DFT results

r2SCAN run on Mn impurity at the fcc Ir Σ9 (221)[1-10] symmetric tilt GB, Ir-site substitution, solute areal density 4.51 nm⁻² finished: min. Mn-Ir interatomic distance, d_min = 2.63 angstrom, nearest-neighbor Mn-Mn distance (shortest) = 2.72 angstrom, Bader charge of the Mn solute = 0.97 e, increase in normal expansion over the pure, solute-free grain boundary = -0.03 angstrom, magnetic moment at the Mn solute site = 3.59 μB